Calculations on AlH(CH3) adsorbed on Al/Rh-terminated RhAl(110) precovered with 15.8 Al per nm² (1.01 nm² cell) with optB88-vdW//rev-vdW-DF2 (remark: the same calculation in rev-vdW-DF2 missed its lab check on clean surfaces; the surface itself rearranges; an adsorbed state may be short-lived; a bond is so stretched that an adsorbate may be little more than its pieces; the clean surface was searched harder than the layer) yield a weakening of adsorption relative to the clean surface (positive if weaker) of 1.28 eV. With r2SCAN with HSE06 band edges, we obtain for substitutional iron on the niobium site (FeNb) in zeta-niobium pentoxide (remark: a charge may not be stable; this method missed its lab check on levels) a ZPL of the conduction-band-to-defect transition (initial charge state 0) of 2.29 eV, a lattice reorganization energy λ (e⁻ capture, initial q = 0) of 0.93 eV, an average phonon energy for electron capture in charge state 0 of 83 meV, a Huang–Rhys factor (lower bound) for electron capture in the 0 charge state of 11.2, a classical barrier for nonradiative electron capture in the 0 charge state of 0.50 eV and an emission FWHM at 300 K for electron capture in charge state 0 of 0.68 eV. Calculations on a Zn atom (bonded to 5 O; 3.51 Å from the defect) at interstitial H (charge -1; as a hydroxyl; nearest metals Zn at 2.5 Å, Zn at 2.7 Å, In at 2.8 Å, In at 2.8 Å and In at 3.0 Å) in indium zinc oxide (amorphous, 1 In per 1 Zn) with r2SCAN (remark: such values missed their lab check; a learned potential made the glass; it may ionize in a larger cell; metals trap two of the electrons, and in HSE06 such forms are almost never as stable as charge +1) yield a ⁶⁷Zn quadrupolar coupling constant C_Q of 21.7 MHz and an EFG asymmetry parameter η of 0.64. Calculations on the gas-phase dissociative electron attachment e⁻ + LaCl2(OtBu) → LaCl2⁻ + OtBu with B2GP-PLYP-D3(BJ)//ωB97X-D3(BJ) (remark: not checked against measurements) yield a thermochemical threshold at 0 K of 3.85 eV. With LAK on r2SCAN geometries, we obtain for an O atom (bonded to 1 In, 1 Ga and 1 Zn; to 2 In, 1 Ga and 1 Zn without the defect; 3.47 Å from the defect) at an O vacancy holding two H (charge 0; as two H on metals; the missing O was bonded to 3 In and 1 Ga; nearest metals Ga at 1.9 Å, In at 2.3 Å, In at 2.4 Å, In at 2.8 Å and Zn at 3.3 Å) in reduced-density amorphous InGaZnO₄ (ρ = 5.53 g cm⁻³) (remark: such values missed their lab check; a learned potential made the glass; includes a lasting rearrangement of the glass) a C_Q (e²qQ/h) of ¹⁷O of 3.25 MHz. With r2SCAN+rVV10//rev-vdW-DF2, we obtain for the reaction Ru(CH2CHCHCH2)(PhEt)(g) + 6 N2H4(g) → Ru(s) + 12 HCN(g) + 14 H2(g) (PhEt: ethylbenzene) (remark: this method missed its lab check, putting depositions too far uphill) a ΔE_elec of reaction of 16.12 eV, a Gibbs reaction energy at 200 °C, all gases at 1 bar each of -0.47 eV, a Gibbs reaction energy at 300 °C, all gases at 1 bar each of -3.13 eV and a Gibbs reaction energy at 400 °C, all gases at 1 bar each of -5.83 eV. Calculations on an O atom (in C2H6ClO3Si; bonded to 2 O) of the adsorbed product of the step O-SiMe2Cl* + O3 → O-SiMeCl(OOOMe)* (earlier: SiMe2Cl2 binds at O-H and loses Cl as HCl) on α-cristobalite SiO2(101) with 4.9 single silanols per nm² (coverage 0.61 per nm²) with PBEsol ΔSCF on r2SCAN+rVV10 geometries (remark: its lab check passed, but had no case like this; the product may have lower forms; less sure, as electrons probably drifted into a level that the hole pulls down) yield an O 1s binding energy (referenced to the vacuum level of the adsorbate-free surface, calibrated to one measured line) of 540.92 eV and an O 1s binding energy shift relative to the substrate peak of 2.98 eV. With rev-vdW-DF2, we obtain for an ordered monolayer of the amine C12H27N (R-NH2 → RNH2*, R = dodecyl) on clean Au(111) (3.92 molecules per nm², 2 per cell) (remark: not checked against measurements; without the herringbone reconstruction) a monolayer formation energy per molecule from the uncoated substrate and the vapor (negative values favorable) of -1.47 eV, an areal reaction energy ΔE/A (uncoated surface and gas as reference, ΔE < 0 favorable) of -5.8 eV/nm² and a Φ_bare of 5.49 eV. With optB88-vdW//rev-vdW-DF2, we obtain for Al(CH₃)₂Cl* → Al(CH₃)₂* + Cl* on NiAl(110) (Al/Ni-terminated) with 1.2 nm⁻² of preadsorbed 1,4-diisopropyl-1,4-diazabutadiene (1.64 nm² cell, iPr-dad: 1,4-diisopropyl-1,4-diazabutadiene) (remark: the same calculation in rev-vdW-DF2 missed its lab check on clean surfaces' barriers; the saddle has no imaginary mode on a rigid slab) an intrinsic activation energy of the surface step, from the adsorbed reactant of 0.20 eV and an energy of the activated complex relative to the reactant in the gas phase of -1.31 eV. Calculations on an O atom (bonded to 4 In at 2.14 to 2.39 Å) in amorphous-phase In₂O₃ (defect-free, quenched sample 5) with HSE06 on r2SCAN geometries (remark: such values missed their lab check; a learned potential made the glass) yield a C_Q (e²qQ/h) of ¹⁷O of 2.64 MHz. Calculations on Pt on Si's site with added H near the HfO₂/SiO₂/Si₀.₇₅Ge₀.₂₅(001) interface, with Si₀.₇₅Ge₀.₂₅ strained to Si (3.1 Å into the Si0.75Ge0.25 from interface 1, the upper (001) face of Si0.75Ge0.25 against SiO2) with TASK (remark: one site in one model; not checked against measurements) yield an ε(0/-1) − E_VBM, Si₀.₇₅Ge₀.₂₅ of 0.14 eV. With ωB97M-V/SMD//B3LYP-D4, we obtain for the aqueous cleavage of the Si-O bond of Si(CH₃)₂-O in the ring Si(CH₃)₂O(SiH₂O) (a cluster model of a low-k organosilicate) by HF₂⁻ (3 further explicit waters, etchant at 1 mol/L, associative path) (remark: this method missed its lab check) a gas-phase electronic contribution to ΔG‡ at 25 °C of -70.8 kJ mol⁻¹, a solvation contribution to the Gibbs free energy of activation (implicit solvent, 25 °C) of 46.1 kJ mol⁻¹, a zero-point correction to the Gibbs free energy barrier at 25 °C of 6.4 kJ mol⁻¹, a thermal correction to ΔH‡ at 25 °C (ZPE not included) of 1.3 kJ mol⁻¹ and an entropic contribution (−TΔS‡) to the Gibbs free energy of activation at 25 °C of 49.5 kJ mol⁻¹. With r2SCAN, we obtain for Tl-doped diamond (Fd-3m) with [Tl] = 2.8×10²¹ cm⁻³ (1.56 at.% on C sites) (periodic array of neutral dopants, at the undoped r2SCAN lattice, no spin-orbit coupling) (remark: not checked against measurements) a calculated undoped band-gap energy E_g0 of 4.331 eV. Calculations on polar orthorhombic (Pca21) Hf₀.₇₅Zr₀.₂₅O₂ with Sc on 6.25% of the cation sites and compensating vacancies on 1.56% of the O sites (stress-free, one quasi-random Hf23Zr7Sc2O63 cell, uniform polarization reversal through the tetragonal structure) with LDA (remark: not checked against measurements) yield an activation barrier for ferroelectric switching of 49.8 meV per formula unit, an energy of the switched state referenced to the as-built state, dopants staying on the same sites of 5.5 meV per formula unit and a half of the polarisation reversal 2P_s along the c-axis of 52.9 μC cm⁻². With HSE06 on r2SCAN geometries, we obtain for a Zn atom (neighbours O at 1.94, 1.97 and 2.03 Å; H at 1.72 Å; nearest metal Ga at 2.76 Å; 1.72 Å from the defect) at an O vacancy holding one H (charge +1; as H on metal; the missing O was bonded to 1 Ga and 3 Zn; nearest metals Zn at 1.9 Å, Zn at 1.9 Å, Ga at 2.0 Å, Zn at 2.4 Å and Zn at 3.7 Å) in gallium zinc oxide (amorphous, 1 Ga per 1 Zn) (remark: such values missed their lab check; a learned potential made the glass) a ⁶⁷Zn quadrupolar coupling constant C_Q of 25.8 MHz and an EFG asymmetry parameter η of 0.51. Calculations on the elementary step *SiFI₃ → *SiI₃ + *F on the Si/Ti-terminated (131) facet of TiSi₂ (C54 structure, a < b < c) with rev-vdW-DF2 (remark: not checked against measurements; an adsorbate has partly split; close to its periodic image, so may depend on the cell's size) yield a reaction energy with each species adsorbed separately of -1.06 eV. With optB86b-vdW on r2SCAN geometries, we obtain for Ca dissolved in rhodium [Fm3̄m, cubic] (remark: the same calculation in r2SCAN missed its lab check on differences between solutes) an equilibrium vacancy-mechanism diffusion activation energy Q, measured from its lowest-energy site of 3.38 eV. With r2SCAN+rVV10, we obtain for a ZrSe₂-supported SnSSe layer (Se-Sn-S bottom to top) under the AbC AbC → AbC BcA sliding transition (sites lettered from the bottom, anions in capitals, strained to a common lattice) (remark: not checked against measurements) a lattice constant a of 3.763 angstrom, an in-plane strain ε_xx = ε_yy of the ZrSe₂ layer of -0.76 %, a biaxial strain ε of the SnSSe layer (Se-Sn-S from the bottom) of 0.70 %, a magnitude of ΔV across a lone SnSSe layer on this lattice of 0.301 V, a change in the electrostatic potential jump, upper minus lower vacuum of -71.5 mV and a 2D ferroelectric polarization (half the magnitude of the out-of-plane dipole change per area on switching) of 0.316 pC/m. With r2SCAN+rVV10, we obtain for the band of the symmetric Si-C stretch of CH3 bonded to Si (mixed with the Al-N stretch of N bonded to three Al and Si; skeletal bend at Al bonded to four N; the higher in wavenumber of 2 such; one mode per cell) at the reacting site after the step SiMe3(NMe2) → SiMe3* + NMe2* on bare AlN(101̄0) surface (0.9 nm² cell) (remark: not checked against measurements; the product may have lower forms; less sure, as it couples to atoms that were held) an absolute IR intensity A per cell (E-field perpendicular to the surface) of 0.3 km/mol. Calculations on gaseous CoCl2(SMe2) (name: dichloro(dimethyl sulfide)cobalt) with binary-encounter-Bethe (BEB) theory on G0W0 levels//ωB97X-D3(BJ) (remark: not checked against measurements) yield a total electron-impact ionization cross section at 10 eV of 0.0187 Å², a total electron-impact ionization cross section at 12 eV of 0.690 Å², a total electron-impact ionization cross section at 15 eV of 2.88 Å², a total electron-impact ionization cross section at 20 eV of 6.95 Å², a total electron-impact ionization cross section at 30 eV of 12.9 Å² and a total electron-impact ionization cross section at 50 eV of 18.0 Å². Calculations on vacancy-mediated diffusion of substitutional Ti paired with a vacancy on the Al sublattice along the Σ3 (111)[11̄0] symmetric tilt boundary of CsCl-type IrAl with PBEsol (remark: not checked against measurements) yield a point-defect segregation energy from bulk IrAl (negative if exothermic) of 0.84 eV. With ωB97M-V//ωB97X-D3(BJ), we obtain for the product adduct Sc(N(CH₃)₂)2(HCOO)···HN(CH₃)₂ of the gas-phase protolysis of Sc(N(CH₃)₂)3 by HCOOH (singlet) (remark: not checked against measurements) an enthalpy minus the summed enthalpies of the isolated reactants, all at 298 K of -271.6 kJ mol⁻¹. With r2SCAN, we obtain for grain-boundary diffusion of interstitial H along the Σ5 (210)[001] STGB of CsCl-type RuAl (remark: not checked against measurements) a point-defect segregation energy from bulk RuAl (negative if exothermic) of -0.41 eV. Calculations on Mo_i in amorphous GeS₂ (Fermi level at mid-gap) with PBEsol on r2SCAN geometries (remark: not checked against measurements; a learned potential made the glass; no lower charge was tried; the guest binds to a flaw of the glass in some cells) yield an equilibrium charge state of 0.00 e. With LAK on r2SCAN geometries, we obtain for a Zn atom (bonded to 5 O; 3.30 Å from the defect) at an O vacancy (charge 0; the missing O was bonded to 3 Ga; nearest metals Ga at 1.2 Å, Ga at 1.7 Å, Ga at 2.6 Å, Ga at 3.1 Å and Ga at 3.1 Å) in gallium zinc oxide (amorphous, 5 Ga per 1 Zn) (remark: such values missed their lab check; a learned potential made the glass; includes a lasting rearrangement of the glass; the sign means little, as η is near 1) a ⁶⁷Zn quadrupolar coupling constant C_Q of 12.4 MHz. Calculations on the removal of one surface atom as SiI4(g) on 4H-SiC(0001), with one H on each top Si atom, after replacing 12.2 H per nm² by I (0.98 nm² cell) with rev-vdW-DF2//r2SCAN+rVV10 (remark: not checked against measurements; a rebuilt layer, which a real surface needn't reach; an upper bound; on the hexagonally stacked one of this polytype's two terraces) yield a ΔE_removal at the most favorable site found, with any ligands drawn from the surface of -0.01 eV. Calculations on the reaction HCl(g) → HCl(surface, split or whole) on bare TiO₂-terminated tetragonal SrTiO₃(001) after adsorption of 5.0 HCl per nm² (1.21 nm² cell) with r2SCAN+rVV10 (remark: not checked against measurements; a rebuilt layer, which a real surface needn't reach) yield a cumulative average reaction energy up to this coverage, starting from zero of -1.75 eV and an incremental reaction energy, averaged from 2.5 per nm² up to this coverage of -1.66 eV. Calculations on the reaction Ta(Cp)* → Ta(cyclo[CCHCHCHCH])* + H* on Si-terminated TaSi2(10-12) precovered with 11.8 Si per nm² (1.53 nm² cell) with optB88-vdW//rev-vdW-DF2 (remark: this method puts whole depositions too far uphill) yield a reaction energy with each species adsorbed separately of 0.22 eV. Calculations on Se_W in free-standing monolayer 2H-WSe₂ under 4% biaxial tensile strain with HSE06 (remark: a charge is only barely stable; such values missed their lab check) yield a (+/0) donor level above the valence band of 0.10 eV, a (+/0) donor level below the conduction band of 1.38 eV and a (+1/0) charge transition level relative to the vacuum level of -5.49 eV. With HSE06 on r2SCAN geometries, we obtain for an O atom (bonded to 1 In, 2 Ga and 1 Zn at 1.88 to 2.27 Å) in amorphous oxide with a metal composition of In:Ga:Zn = 4:1:1 (defect-free, quenched sample 7) (remark: such values missed their lab check; a learned potential made the glass) a C_Q (e²qQ/h) of ¹⁷O of -3.21 MHz. With optB88-vdW//rev-vdW-DF2, we obtain for SiH₄(ads) → SiH₃(ads) + H(ads) on WSi₂(112) (tetragonal, Si termination, Br precoverage 6.4 nm⁻²) (1.24 nm² cell) (remark: the same calculation in rev-vdW-DF2 missed its lab check on clean surfaces' barriers; the surface itself rearranges; the layer has a lower arrangement that the search missed) an intrinsic activation energy of the surface step, from the adsorbed reactant of 0.84 eV. With r2SCAN with a full core hole, we obtain for an O atom (neighbours In at 2.05 Å (which has 4 O), In at 2.15 Å (5 O), In at 2.25 Å (5 O), In at 2.38 Å (6 O); 2.63 Å from the defect) at an O vacancy (charge +2; the missing O was bonded to 2 In and 2 Zn; nearest metals Zn at 2.3 Å, In at 2.4 Å, In at 2.4 Å, Zn at 2.7 Å and In at 3.8 Å) in amorphous In-Zn oxide (In:Zn = 5:1) (remark: such values missed their lab check; a learned potential made the glass) a change in oxygen K-edge X-ray absorption onset energy from that of the same atom without the defect of -0.41 eV and an O K-edge XAS spectral centroid relative to that of the same atom in the absence of the defect of -0.23 eV.